Simulation summary

Formula	Symmetry	System	experiment	Functional	Remark	Result
PtNiSi2	P4mm, no. 99	neutral Si-site vacancy (next to 4 Ni, 2 Pt and 4 Si), calculated in a cell of 32 atoms	-	PBEsol	-	near-Fermi-level density of states (DOS, window half-width ≈ 0.4 eV) 0.200 states/eV per atom
SnSi3	P3m1	-	-	PBE	-	E_f 0.16 eV atom⁻¹
WGeSi	I4mm, no. 107	-	-	PBE	-	atomic volume 14.6 Å³/atom
HfGeO4	Cmmm	neutral Hf vacancy, 48-atom cell	-	r²SCAN	-	net μ_spin per cell 4 μB; highest spin magnetic moment among all atomic sites 0.606 μB
ordered Hf0.6Zr0.4STe	P3m1, no. 156	-	-	PBE+D3(BJ)	-	near-Fermi-level density of states (DOS, window half-width ≈ 0.4 eV) 0.262 states/eV per atom
Ni	-	neutral Ni self-interstitial, calculated in a cell of 27 atoms	-	PBEsol	-	max. displacement of host atoms 0.325 Å
ordered W0.5Mo0.5GeSi	Cmmm, no. 65	-	-	PET-OMAD-S (machine-learned potential)	without LO-TO splitting	highest phonon wavenumber at q = 0 (without LO–TO splitting) 375 cm^-1
TiGeO4	Immm, no. 71	-	-	GW (G0W0 from PBEsol)	-	theoretical VBM–CBM gap 5.18 eV
anatase HfO2(110)	-	slab thickness = 4.2 Å	bulk HfO2 (phase not stated): band gap = 5.68 eV	HSE06@PBE	-	theoretical VBM–CBM gap 4.50 eV
Mo3C2P	R32, no. 155	Se dopant on a C site, 1 out of 8	-	PBE	-	near-Fermi-level density of states (DOS, window half-width ≈ 0.4 eV) 0.381 states/eV per atom
ordered Ge0.25Si0.75	P3m1, no. 156	neutral antisite Si on the Ge sublattice, calculated in a cell of 36 atoms	-	r²SCAN	-	average nearest-neighbor outward relaxation at the defect site -0.033 Å; max. displacement of host atoms 0.037 Å
PbZnS2	Cm	(010) surface, 7.5 Å film	-	PBE	doubtful: it includes the strain energy of another functional's geometry	γ_surf -0.04 J/m²
ordered Zr0.5Ti0.5Si(110)	Pmn21, no. 31	slab thickness = 9.7 Å	-	PBEsol	-	γ_surf 2.09 J/m²
Ge2Si(100)	Pmn21, no. 31	H-capped slab of thickness 8.0 Å	-	HSE06	-	theoretical VBM–CBM gap 1.96 eV
CdMnTe2	P3m1, no. 156	-	-	MACE-MPA-0 (machine-learned potential)	not the ground state	lowest optical phonon frequency at Γ (imaginary shown as negative) 33.33 cm^-1
ordered PtGe0.5Si0.5(010)	Pmc21, no. 26	slab thickness = 18.1 Å	-	PBEsol	-	⟨dNN⟩ 2.422 Å; film thickness t from the outermost nuclear positions 16.64 Å; shortest nearest-neighbor distance 2.338 Å